Relaxed structures from a DFT study of Cl on Se's site next to Mo on W's site in WSe2 (P63/mmc); 2H polytype, at the measured lattice

They can include metastable forms, forms that only their symmetry keeps from distorting, and reference structures, such as a clean host or a free molecule. Many lattices were held, and may come from another functional. Learned potentials proposed many of the starting structures, and made any amorphous part.

A supercell with the defect (1 Cl, 1 Mo, 47 Se and 23 W atoms, charge +1), relaxed in r2SCAN:
72
Lattice="-9.846 5.6846 0 -9.846 -5.6846 0 3.282 0 12.96" pbc="T T T"
Se -8.192 -4.74 1.572
Se -13.115 -1.899 1.572
Se -9.833 -1.898 1.571
Se -6.552 -1.899 1.571
Se -3.267 -1.897 1.572
Se -14.756 0.945 1.571
Se -11.475 0.943 1.571
Se -8.193 0.944 1.572
Se -4.909 0.944 1.572
Se -1.629 0.939 1.572
Se -9.836 3.788 1.571
Se -6.552 3.786 1.57
W -9.832 -3.793 3.236
W -6.549 -3.793 3.237
W -14.755 -0.95 3.236
W -11.473 -0.95 3.236
W -8.19 -0.951 3.236
W -4.908 -0.95 3.236
W -1.627 -0.951 3.241
W -13.113 1.892 3.237
W -9.832 1.892 3.236
W -6.55 1.892 3.236
W -3.267 1.891 3.237
W -8.191 4.734 3.236
Se -8.192 -4.741 4.902
Se -13.115 -1.899 4.902
Se -9.832 -1.897 4.901
Se -6.55 -1.898 4.903
Se -3.271 -1.899 4.904
Se -14.755 0.944 4.902
Se -11.473 0.944 4.903
Se -8.192 0.943 4.902
Se -4.91 0.945 4.902
Se -1.627 0.945 4.904
Se -9.831 3.787 4.903
Se -6.55 3.786 4.902
Se -9.849 -3.78 8.053
Se -6.582 -3.789 8.055
Se -14.781 -0.956 8.059
Se -1.652 -0.952 8.051
Se -11.493 -0.944 8.061
Se -8.212 -0.94 8.062
Se -4.934 -0.945 8.06
Se -13.139 1.895 8.062
Se -9.857 1.908 8.054
Se -6.564 1.906 8.061
Se -3.29 1.898 8.066
Se -8.215 4.742 8.058
W -8.222 -4.727 9.714
W -13.137 -1.887 9.731
W -9.854 -1.892 9.73
W -6.572 -1.896 9.729
W -3.292 -1.891 9.729
W -14.788 0.938 9.724
W -4.937 0.948 9.732
W -1.638 0.943 9.724
W -11.492 0.951 9.729
W -8.209 0.964 9.724
W -9.866 3.795 9.714
Mo -6.571 3.792 9.725
Cl -8.227 4.748 11.287
Se -9.851 -3.787 11.395
Se -6.579 -3.794 11.391
Se -14.776 -0.946 11.395
Se -11.491 -0.941 11.397
Se -8.21 -0.936 11.393
Se -4.931 -0.948 11.397
Se -1.649 -0.945 11.395
Se -13.141 1.893 11.391
Se -9.851 1.908 11.392
Se -6.571 1.902 11.395
Se -3.282 1.894 11.391

A supercell with the defect (1 Cl, 1 Mo, 47 Se and 23 W atoms, charge +1), relaxed in HSE06:
72
Lattice="-9.846 5.6846 0 -9.846 -5.6846 0 3.282 0 12.96" pbc="T T T"
Se -8.192 -4.739 1.586
Se -13.115 -1.897 1.586
Se -9.832 -1.896 1.586
Se -6.551 -1.897 1.587
Se -3.267 -1.895 1.588
Se -14.755 0.947 1.586
Se -11.475 0.946 1.587
Se -8.193 0.946 1.586
Se -4.909 0.946 1.586
Se -1.629 0.943 1.588
Se -9.835 3.79 1.587
Se -6.552 3.788 1.586
W -9.832 -3.791 3.239
W -6.549 -3.791 3.239
W -14.755 -0.948 3.238
W -11.472 -0.949 3.239
W -8.19 -0.948 3.239
W -4.908 -0.948 3.239
W -1.627 -0.948 3.243
W -13.113 1.894 3.239
W -9.832 1.894 3.239
W -6.55 1.894 3.238
W -3.267 1.894 3.24
W -8.191 4.736 3.239
Se -8.192 -4.738 4.891
Se -13.115 -1.896 4.892
Se -9.832 -1.895 4.891
Se -6.55 -1.896 4.892
Se -3.27 -1.896 4.893
Se -14.755 0.947 4.892
Se -11.473 0.946 4.892
Se -8.191 0.946 4.892
Se -4.91 0.947 4.892
Se -1.627 0.948 4.894
Se -9.831 3.789 4.893
Se -6.55 3.788 4.891
Se -9.849 -3.782 8.064
Se -6.583 -3.792 8.066
Se -14.784 -0.959 8.071
Se -1.652 -0.954 8.063
Se -11.495 -0.946 8.071
Se -8.212 -0.943 8.072
Se -4.934 -0.947 8.071
Se -13.14 1.893 8.072
Se -9.857 1.906 8.064
Se -6.563 1.906 8.072
Se -3.291 1.896 8.075
Se -8.214 4.739 8.068
W -8.221 -4.732 9.713
W -13.138 -1.889 9.728
W -9.855 -1.893 9.727
W -6.573 -1.899 9.727
W -3.292 -1.893 9.726
W -14.788 0.935 9.722
W -11.492 0.949 9.726
W -4.937 0.947 9.73
W -1.639 0.941 9.722
W -8.208 0.962 9.721
W -9.864 3.793 9.712
Mo -6.573 3.79 9.724
Cl -8.227 4.745 11.263
Se -9.853 -3.788 11.38
Se -6.578 -3.796 11.377
Se -4.932 -0.95 11.382
Se -14.777 -0.949 11.378
Se -11.492 -0.944 11.382
Se -8.21 -0.938 11.377
Se -1.651 -0.948 11.38
Se -13.141 1.891 11.376
Se -9.851 1.904 11.377
Se -6.571 1.899 11.379
Se -3.283 1.892 11.377

A supercell with the defect (1 Cl, 1 Mo, 47 Se and 23 W atoms, charge +1), relaxed in PBEsol:
72
Lattice="-9.846 5.6846 0 -9.846 -5.6846 0 3.282 0 12.96" pbc="T T T"
Se -8.193 -4.739 1.57
Se -13.115 -1.897 1.569
Se -9.832 -1.897 1.569
Se -6.551 -1.898 1.568
Se -3.267 -1.895 1.573
Se -14.755 0.946 1.569
Se -11.475 0.945 1.569
Se -8.193 0.946 1.569
Se -4.908 0.945 1.57
Se -1.628 0.942 1.573
Se -9.834 3.789 1.572
Se -6.552 3.787 1.568
W -9.831 -3.791 3.239
W -6.549 -3.791 3.238
W -14.754 -0.949 3.237
W -11.472 -0.949 3.237
W -8.189 -0.949 3.238
W -4.908 -0.949 3.239
W -1.626 -0.949 3.245
W -13.112 1.894 3.239
W -9.831 1.893 3.239
W -6.549 1.894 3.237
W -3.267 1.894 3.239
W -8.189 4.736 3.239
Se -8.191 -4.739 4.908
Se -13.114 -1.896 4.907
Se -9.832 -1.895 4.906
Se -6.55 -1.897 4.907
Se -3.271 -1.898 4.91
Se -14.755 0.946 4.907
Se -11.473 0.945 4.907
Se -8.191 0.945 4.908
Se -4.91 0.946 4.907
Se -1.627 0.947 4.91
Se -9.831 3.787 4.909
Se -6.549 3.788 4.907
Se -9.85 -3.781 8.049
Se -1.653 -0.953 8.047
Se -9.858 1.904 8.049
Se -8.212 4.738 8.046
Se -6.582 -3.79 8.051
Se -14.783 -0.958 8.056
Se -11.495 -0.946 8.058
Se -8.212 -0.942 8.057
Se -4.934 -0.945 8.056
Se -13.14 1.893 8.057
Se -6.564 1.907 8.058
Se -3.291 1.897 8.06
W -8.222 -4.733 9.712
W -13.139 -1.89 9.731
W -9.854 -1.893 9.73
W -6.574 -1.896 9.728
W -3.293 -1.894 9.728
W -14.789 0.937 9.723
W -11.494 0.949 9.729
W -4.936 0.948 9.732
W -1.64 0.942 9.722
W -8.21 0.962 9.723
W -9.863 3.794 9.712
Mo -6.575 3.792 9.724
Cl -8.225 4.745 11.257
Se -9.852 -3.788 11.397
Se -6.579 -3.794 11.394
Se -14.778 -0.948 11.396
Se -11.492 -0.943 11.4
Se -8.21 -0.937 11.396
Se -4.931 -0.949 11.4
Se -1.65 -0.948 11.396
Se -13.143 1.891 11.395
Se -9.852 1.905 11.395
Se -6.571 1.902 11.397
Se -3.282 1.892 11.396

A supercell with the defect (1 Cl, 1 Mo, 47 Se and 23 W atoms, charge +1), relaxed in RPBE:
72
Lattice="-9.846 5.6846 0 -9.846 -5.6846 0 3.282 0 12.96" pbc="T T T"
Se -8.198 -4.735 1.549
Se -13.121 -1.894 1.55
Se -9.838 -1.895 1.549
Se -14.761 0.948 1.549
Se -8.199 0.949 1.549
Se -4.915 0.947 1.55
Se -9.841 3.791 1.55
Se -6.557 3.79 1.55
Se -6.556 -1.895 1.551
Se -3.272 -1.891 1.551
Se -11.479 0.948 1.551
Se -1.634 0.945 1.552
W -9.836 -3.788 3.239
W -6.554 -3.789 3.239
W -14.759 -0.945 3.239
W -11.477 -0.947 3.239
W -8.195 -0.945 3.239
W -4.912 -0.945 3.24
W -1.631 -0.947 3.244
W -13.118 1.897 3.239
W -9.836 1.897 3.239
W -6.554 1.896 3.238
W -3.272 1.897 3.239
W -8.196 4.739 3.238
Se -8.197 -4.736 4.928
Se -13.12 -1.893 4.929
Se -9.837 -1.893 4.928
Se -6.555 -1.894 4.928
Se -3.275 -1.894 4.931
Se -14.76 0.949 4.929
Se -11.478 0.948 4.928
Se -8.196 0.949 4.929
Se -4.915 0.95 4.929
Se -1.632 0.95 4.929
Se -9.836 3.792 4.93
Se -6.555 3.79 4.926
Se -9.844 -3.785 8.029
Se -6.577 -3.794 8.029
Se -14.778 -0.961 8.035
Se -1.646 -0.956 8.026
Se -11.49 -0.948 8.034
Se -8.207 -0.945 8.035
Se -4.928 -0.949 8.035
Se -13.134 1.89 8.034
Se -9.853 1.902 8.03
Se -6.56 1.903 8.035
Se -3.285 1.894 8.038
Se -8.207 4.736 8.031
W -8.216 -4.733 9.713
W -13.132 -1.893 9.729
W -9.85 -1.895 9.727
W -6.569 -1.9 9.727
W -3.287 -1.897 9.727
W -14.783 0.935 9.721
W -11.49 0.946 9.727
W -4.931 0.945 9.729
W -1.635 0.938 9.722
W -8.205 0.959 9.722
W -9.86 3.791 9.712
Mo -6.569 3.787 9.723
Cl -8.219 4.742 11.298
Se -9.847 -3.789 11.416
Se -6.572 -3.796 11.414
Se -14.773 -0.952 11.413
Se -4.926 -0.951 11.417
Se -1.646 -0.951 11.417
Se -11.487 -0.946 11.419
Se -8.206 -0.941 11.415
Se -13.137 1.888 11.413
Se -9.848 1.901 11.413
Se -6.565 1.897 11.416
Se -3.277 1.889 11.414
